Calculated properties

CoVGe (space group #194) ((0001) in-plane biaxial strain of -1.6%) was studied in HSE06 hybrid DFT, where its strain energy per atom equals 8.949 meV per atom and its average in-plane stress (σ_xx + σ_yy)/2 (tensile > 0) equals -7.494 GPa. Within HSE06 hybrid DFT, rock-salt TaC (space group Fm-3m) (+1.6% biaxial strain in the (110) plane) (remark: doubtful) is found to have a strain energy per atom of 12.29 meV per atom. Within PET-MAD-S 1.6 (machine-learned potential), La₂SrS₂F₄ (space group #139) ((001) in-plane biaxial strain of -1%) is found to have a strain energy per atom of 1.693 meV per atom and an average in-plane stress (σ_xx + σ_yy)/2 (tensile > 0) of -1.534 GPa. ZrNi4Ag (space group F-43m) (-1.2% biaxial strain in the (001) plane) was studied in EAM (force field), where its strain energy per atom equals 2.522 meV per atom and its average in-plane stress (σ_xx + σ_yy)/2 (tensile > 0) equals -2.601 GPa. BAl₄As₄Sb (space group #119) (applied [100]–[001] shear of +1.5%) was studied in DFT (PBEsol), where its strain energy per atom equals 0.747 meV per atom and its tangential stress equals 0.725 GPa. Sn₂CaSb (space group #123) ((001) in-plane biaxial strain of -3%) was studied in PET-OMat-S (machine-learned potential), where its strain energy per atom equals 6.208 meV per atom and its average in-plane stress (σ_xx + σ_yy)/2 (tensile > 0) equals -1.167 GPa. ordered Mg₀.₅Zn₀.₅O (space group #187) ((10-10) in-plane biaxial strain of +3%) was studied in DFT-LDA, where its strain energy per atom equals 10.17 meV per atom and its average in-plane stress (σ_xx + σ_yy)/2 (tensile > 0) equals 5.029 GPa. InGa₂AsSb₂ (space group #44) (uniaxial ε_[001] = +4.5%, ε_⊥ = 0) was studied in N12, where its strain energy per atom equals 13.17 meV per atom and its axial stress under uniaxial loading (tensile positive) equals 3.374 GPa. Within GFN1-xTB (tight binding), GaAl2P2As (space group I-4m2) (+3% uniaxial strain along [110]) is found to have a strain energy per atom of 4.043 meV per atom and an axial stress under uniaxial loading (tensile positive) of 2.042 GPa. Within DFT (PBEsol), Rh2O3(II)-type Ga₂O₃ ([001] axis strained uniaxially by -2%) is found to have a strain energy per atom of 3.445 meV per atom and an axial stress under uniaxial loading (tensile positive) of -5.895 GPa. Within PET-OMat-S (machine-learned potential), GaMoNbSc (space group #99) ((110) in-plane biaxial strain of -0.5%) is found to have a strain energy per atom of 0.576 meV per atom and an average in-plane stress (σ_xx + σ_yy)/2 (tensile > 0) of -1.071 GPa. Within DFT-LDA, GaK₄Br₅ (space group #79) ((001) in-plane biaxial strain of +3%) is found to have a strain energy per atom of 7.749 meV per atom and an average in-plane stress (σ_xx + σ_yy)/2 (tensile > 0) of 1.404 GPa. ordered Sc₀.₅Al₀.₅N (space group #26) ([010] axis strained uniaxially by +0.75%) was studied in TM, where its strain energy per atom equals 0.318 meV per atom and its axial stress under uniaxial loading (tensile positive) equals 0.998 GPa. In2TaNbO8 (space group P2) (-0.75% biaxial strain in the (010) plane) was studied in PET-OMAD-S (machine-learned potential), where its strain energy per atom equals 1.129 meV per atom and its average in-plane stress (σ_xx + σ_yy)/2 (tensile > 0) equals -1.993 GPa. NiB (space group Cmcm) (+1.5% shear strain between [010] and [100]) was studied in MACE-MPA-0 (machine-learned potential), where its strain energy per atom equals 0.691 meV per atom and its tangential stress equals 1.855 GPa. C₂BiO₃ (space group #12) ((100) in-plane biaxial strain of -2.4%) was studied in DFT-LDA (remark: doubtful: it relaxed to a cell whose proportions differ from the given one's by over 8%), where its strain energy per atom equals 6.800 meV per atom and its average in-plane stress (σ_xx + σ_yy)/2 (tensile > 0) equals -3.542 GPa. ordered InP₀.₈Sb₀.₂ (space group #44) ((100) plane strained biaxially by -3.6%, remaining dimensions unchanged) was studied in MACE-MPA-0 (machine-learned potential), where its strain energy per atom equals 34.38 meV per atom and its average in-plane stress (σ_xx + σ_yy)/2 (tensile > 0) equals -5.814 GPa. Within r2SCAN meta-GGA, zincblende Si₀.₅Ge₀.₅ ((111) in-plane biaxial strain of +0.5%) is found to have a strain energy per atom of 0.616 meV per atom and an average in-plane stress (σ_xx + σ_yy)/2 (tensile > 0) of 1.031 GPa. zircon-type HfSiO₄ ((001) in-plane biaxial strain of -3%) was studied in DFT (PBEsol), where its strain energy per atom equals 26.61 meV per atom and its average in-plane stress (σ_xx + σ_yy)/2 (tensile > 0) equals -13.83 GPa. MgZn5O6 (space group P-3m1) (+1% uniaxial strain along [0001]) was studied in mBEEF (remark: doubtful: the cell may not be fully relaxed), where its strain energy per atom equals 1.636 meV per atom and its axial stress under uniaxial loading (tensile positive) equals 2.307 GPa. Within Stillinger-Weber (force field), ordered Hg₀.₂Zn₀.₈Se₀.₂Te₀.₈ (space group #8) ((001) in-plane biaxial strain of -0.75%) is found to have a strain energy per atom of 0.821 meV per atom and an average in-plane stress (σ_xx + σ_yy)/2 (tensile > 0) of -0.611 GPa. Mo2W2Se7S (space group Cm) (-1.5% uniaxial strain along [001]) was studied in DFT-LDA, where its strain energy per atom equals 2.715 meV per atom and its axial stress under uniaxial loading (tensile positive) equals -3.037 GPa. Within DFT (PBEsol), AlCdSbSe (space group #160) ((0001) in-plane biaxial strain of -1%) is found to have a strain energy per atom of 1.810 meV per atom and an average in-plane stress (σ_xx + σ_yy)/2 (tensile > 0) of -1.028 GPa. Within r²SCAN+SOC, CsSnH (space group Ama2) (+1.5% shear strain between [010] and [100]) is found to have a strain energy per atom of 0.037 meV per atom and a tangential stress of 0.023 GPa.